Simulation summary

## a-In–Ga–Zn–O with cation ratio In:Ga:Zn = 2:1:2, In atom (bonded to 6 O at 2.08 to 2.43 Å), defect-free, quenched sample 7
LAK on r²SCAN geometries results
remark: such values missed their lab check, which had only other elements; a learned potential made the glass
¹¹⁵In C_Q: -226 MHz

## a-In–Ga–Zn–O with cation ratio In:Ga:Zn = 2:2:1, In atom (bonded to 5 O; 2.80 Å from the defect) at interstitial H (charge -1; as a hydroxyl; nearest metals In at 2.6 Å, Ga at 2.7 Å, In at 2.8 Å, Ga at 2.8 Å and In at 2.8 Å)
r2SCAN results
remark: such values missed their lab check, which had only other elements; a learned potential made the glass; metals trap two of the electrons, and in HSE06 such forms are almost never as stable as charge +1; includes a lasting rearrangement of the glass
¹¹⁵In C_Q: 176 MHz
EFG asymmetry parameter η: 0.84

## amorphous In-Zn oxide (In:Zn = 5:1), In atom (bonded to 5 O; 3.33 Å from the defect) at an O vacancy holding two H (charge +2; as one H on metal and a hydroxyl; the missing O was bonded to 3 In; nearest metals In at 1.9 Å, In at 2.2 Å, In at 2.7 Å, In at 3.1 Å and In at 3.3 Å)
HSE06 on r²SCAN geometries results
remark: such values missed their lab check, which had only other elements; a learned potential made the glass
¹¹⁵In C_Q: -151 MHz

## non-crystalline In-Zn oxide of metal composition In:Zn = 2:1, In atom (bonded to 5 O; 3.63 Å from the defect) at an O vacancy (charge +2; the missing O was bonded to 4 In and 1 Zn; nearest metals In at 2.3 Å, In at 2.3 Å, Zn at 2.4 Å, In at 2.4 Å and In at 2.5 Å)
r2SCAN results
remark: such values missed their lab check, which had only other elements; a learned potential made the glass
¹¹⁵In C_Q: 224 MHz
EFG asymmetry parameter η: 0.48

## non-crystalline In-Zn oxide of metal composition In:Zn = 1:1, In atom (bonded to 5 O; 3.66 Å from the defect) at interstitial H (charge -1; as H on metal; nearest metals Zn at 1.7 Å, In at 1.9 Å, Zn at 2.9 Å, Zn at 3.3 Å and Zn at 3.4 Å)
LAK on r²SCAN geometries results
remark: such values missed their lab check, which had only other elements; a learned potential made the glass; usually not the lowest form at this charge; includes a lasting rearrangement of the glass
¹¹⁵In C_Q: -201 MHz

## non-crystalline In-Zn oxide of metal composition In:Zn = 1:3, In atom (bonded to 6 O at 2.03 to 2.30 Å), defect-free, quenched sample 7
LAK on r²SCAN geometries results
remark: such values missed their lab check, which had only other elements; a learned potential made the glass
¹¹⁵In C_Q: 204 MHz

## a-In–Ga–Zn–O with cation ratio In:Ga:Zn = 5:1:6, In atom (bonded to 5 O; 3.54 Å from the defect) at two interstitial H from a split H2 (charge 0; as one H on metal and a hydroxyl; the metals nearest to either H are Zn at 1.7 Å, Zn at 1.8 Å, In at 2.7 Å, Zn at 2.7 Å and Zn at 2.7 Å)
LAK on r²SCAN geometries results
remark: such values missed their lab check, which had only other elements; a learned potential made the glass
¹¹⁵In C_Q: 181 MHz

## a-In–Ga–Zn–O with cation ratio In:Ga:Zn = 4:2:3, In atom (with a share of the trapped electrons; neighbours O at 2.13, 2.23, 2.25 and 2.27 Å; nearest metal Zn at 2.78 Å; 1.54 Å from the defect) at an O vacancy with one H 2.2 Å away (charge -1; as H on metal; the missing O was bonded to 2 In and 2 Ga; the metals nearest to the vacant site are In at 1.5 Å, Zn at 1.7 Å, In at 2.3 Å, Ga at 2.8 Å and Ga at 3.7 Å)
HSE06 on r²SCAN geometries results
remark: such values missed their lab check, which had only other elements; a learned potential made the glass; metals trap two of the electrons, and in HSE06 such forms are almost never as stable as charge +1
¹¹⁵In C_Q: 257 MHz
EFG asymmetry parameter η: 0.13

## amorphous form of In2O3, In atom (bonded to 6 O; 3.28 Å from the defect) at an O vacancy holding two H (charge +2; as one H on metal and a hydroxyl; the missing O was bonded to 4 In; nearest metals In at 2.1 Å, In at 2.1 Å, In at 2.4 Å, In at 2.6 Å and In at 3.5 Å)
LAK on r²SCAN geometries results
remark: such values missed their lab check, which had only other elements; a learned potential made the glass
¹¹⁵In C_Q: -136 MHz

## non-crystalline In-Ga oxide of metal composition In:Ga = 2:1, In atom (bonded to 5 O at 2.02 to 2.22 Å), defect-free, quenched sample 7
LAK on r²SCAN geometries results
remark: such values missed their lab check, which had only other elements; a learned potential made the glass
¹¹⁵In C_Q: 316 MHz

## non-crystalline In-Ga oxide of metal composition In:Ga = 1:2, In atom (neighbours O at 2.07, 2.12, 2.14, 2.19 and 2.26 Å; nearest metal Ga at 2.95 Å; 2.86 Å from the defect) at interstitial H (charge +1; as a hydroxyl; nearest metals Ga at 2.5 Å, In at 2.9 Å, In at 2.9 Å, Ga at 3.0 Å and Ga at 3.2 Å)
r2SCAN results
remark: such values missed their lab check, which had only other elements; a learned potential made the glass; the structure isn't a minimum in HSE06
¹¹⁵In C_Q: 202 MHz
EFG asymmetry parameter η: 0.84

## non-crystalline In-Ga oxide of metal composition In:Ga = 3:1, In atom (bonded to 6 O at 2.12 to 2.36 Å), defect-free, quenched sample 5
LAK on r²SCAN geometries results
remark: such values missed their lab check, which had only other elements; a learned potential made the glass
¹¹⁵In C_Q: -154 MHz

## a-In–Ga–Zn–O with cation ratio In:Ga:Zn = 10:1:1, In atom (bonded to 5 O; 3.51 Å from the defect) at an O vacancy with one H 2.7 Å away (charge -1; as H on metal; the missing O was bonded to 3 In; the metals nearest to the vacant site are Ga at 1.6 Å, In at 2.1 Å, In at 2.1 Å, In at 2.2 Å and In at 3.9 Å)
r2SCAN results
remark: such values missed their lab check, which had only other elements; a learned potential made the glass; it may ionize in a larger cell; metals trap two of the electrons, and in HSE06 such forms are almost never as stable as charge +1
¹¹⁵In C_Q: 187 MHz
EFG asymmetry parameter η: 0.79

## a-In–Ga–Zn–O with cation ratio In:Ga:Zn = 3:1:1, In atom (bonded to 5 O; 3.69 Å from the defect) at an O vacancy (charge 0; the missing O was bonded to 2 In and 2 Zn; nearest metals Zn at 1.4 Å, Zn at 1.5 Å, In at 2.4 Å, In at 2.6 Å and Zn at 3.6 Å)
r2SCAN results
remark: such values missed their lab check, which had only other elements; a learned potential made the glass
¹¹⁵In C_Q: -215 MHz
EFG asymmetry parameter η: 0.23

## a-In–Ga–Zn–O with cation ratio In:Ga:Zn = 3:2:1, In atom (with a share of the trapped electrons; neighbours O at 2.19, 2.20, 2.25, 2.33 and 2.50 Å; nearest metal In at 2.95 Å; 2.49 Å from the defect) at an O vacancy holding one H (charge -1; as H on metal; the missing O was bonded to 1 In, 1 Ga and 1 Zn; nearest metals In at 1.9 Å, Ga at 2.0 Å, Zn at 2.4 Å, In at 2.5 Å and Ga at 3.0 Å)
LAK on r²SCAN geometries results
remark: such values missed their lab check, which had only other elements; a learned potential made the glass; it may ionize in a larger cell; metals trap two of the electrons, and in HSE06 such forms are almost never as stable as charge +1; includes a lasting rearrangement of the glass
¹¹⁵In C_Q: 170 MHz
EFG asymmetry parameter η: 0.68

## amorphous In-Ga-Zn oxide (In:Ga:Zn = 1:2:1), In atom (bonded to 6 O at 2.09 to 2.27 Å), defect-free, quenched sample 8
r²SCAN with semicore states results
remark: such values missed their lab check, which had only other elements; a learned potential made the glass
¹¹⁵In C_Q: 160 MHz

## amorphous form of InGaZnO4, In atom (bonded to 6 O; 2.89 Å from the defect) at an O vacancy holding one H (charge -1; as H on metal; the missing O was bonded to 2 Ga and 1 Zn; nearest metals Ga at 1.5 Å, Ga at 1.5 Å, Zn at 2.0 Å, Zn at 3.8 Å and In at 3.8 Å)
LAK on r²SCAN geometries results
remark: such values missed their lab check, which had only other elements; a learned potential made the glass; metals trap two of the electrons, and in HSE06 such forms are almost never as stable as charge +1
¹¹⁵In C_Q: 153 MHz

## amorphous In-Ga-Zn oxide (In:Ga:Zn = 2:3:1), In atom (neighbours O at 2.13, 2.14, 2.16, 2.19, 2.19 and 2.62 Å; nearest metal Ga at 3.04 Å; 1.94 Å from the defect) at an O vacancy (charge +2; the missing O was bonded to 1 In and 2 Ga; nearest metals In at 1.9 Å, Ga at 2.5 Å, Ga at 2.6 Å, Ga at 3.0 Å and Ga at 3.3 Å)
HSE06 on r²SCAN geometries results
remark: such values missed their lab check, which had only other elements; a learned potential made the glass
¹¹⁵In C_Q: 325 MHz
EFG asymmetry parameter η: 0.25

## a-In–Ga–Zn–O with cation ratio In:Ga:Zn = 1:3:2, In atom (bonded to 6 O at 2.13 to 2.25 Å), defect-free, quenched sample 6
LAK on r²SCAN geometries results
remark: such values missed their lab check, which had only other elements; a learned potential made the glass
¹¹⁵In C_Q: 150 MHz

## non-crystalline In-Zn oxide of metal composition In:Zn = 1:2, In atom (bonded to 6 O; 3.92 Å from the defect) at an O vacancy (charge +2; the missing O was bonded to 2 In and 1 Zn; nearest metals In at 2.1 Å, Zn at 2.2 Å, In at 2.3 Å, Zn at 2.6 Å and Zn at 3.2 Å)
HSE06 on r²SCAN geometries results
remark: such values missed their lab check, which had only other elements; a learned potential made the glass
¹¹⁵In C_Q: 212 MHz

## amorphous In-Ga-Zn oxide (In:Ga:Zn = 3:1:2), In atom (with a share of the trapped electrons; neighbours O at 2.13, 2.17, 2.23 and 2.39 Å; nearest metal Zn at 3.05 Å; 1.87 Å from the defect) at an O vacancy (charge 0; the missing O was bonded to 3 In; nearest metals In at 1.9 Å, In at 1.9 Å, In at 2.3 Å, Zn at 3.5 Å and Zn at 3.5 Å)
r2SCAN results
remark: such values missed their lab check, which had only other elements; a learned potential made the glass
¹¹⁵In C_Q: -143 MHz
EFG asymmetry parameter η: 0.23

## a-In–Ga–Zn–O with cation ratio In:Ga:Zn = 5:1:3, In atom (bonded to 6 O; 3.30 Å from the defect) at an O vacancy with one H 3.7 Å away (charge +1; as H on metal; the missing O was bonded to 3 In and 1 Zn; the metals nearest to the vacant site are Zn at 1.6 Å, In at 2.1 Å, In at 2.6 Å, Zn at 3.0 Å and In at 3.0 Å)
HSE06 on r²SCAN geometries results
remark: such values missed their lab check, which had only other elements; a learned potential made the glass
¹¹⁵In C_Q: -104 MHz

## non-crystalline In-Ga oxide of metal composition In:Ga = 1:1, In atom (bonded to 5 O; 2.13 Å from the defect) at an O vacancy (charge +2; the missing O was bonded to 2 In and 1 Ga; nearest metals In at 2.1 Å, In at 2.7 Å, Ga at 3.0 Å, Ga at 3.0 Å and Ga at 3.2 Å)
HSE06 on r²SCAN geometries results
remark: such values missed their lab check, which had only other elements; a learned potential made the glass; includes a lasting rearrangement of the glass
¹¹⁵In C_Q: 341 MHz

## a-In–Ga–Zn–O with cation ratio In:Ga:Zn = 2:1:1, In atom (bonded to 5 O and 1 H; to 6 O without the defect; 2.02 Å from the defect) at an O vacancy with one H 2.6 Å away (charge -1; as H on metal; the missing O was bonded to 1 In, 1 Ga and 2 Zn; the metals nearest to the vacant site are Ga at 1.6 Å, In at 1.7 Å, Zn at 2.2 Å, Zn at 2.3 Å and Zn at 3.6 Å)
HSE06 on r²SCAN geometries results
remark: such values missed their lab check, which had only other elements; a learned potential made the glass; metals trap two of the electrons, and in HSE06 such forms are almost never as stable as charge +1; the sign means little, as η is near 1
¹¹⁵In C_Q: 196 MHz